DFT results

1. Al₂GaLuO₆ (No. 146): GGA-PBE hole mass (harmonic mean over directions) 3.087 m_e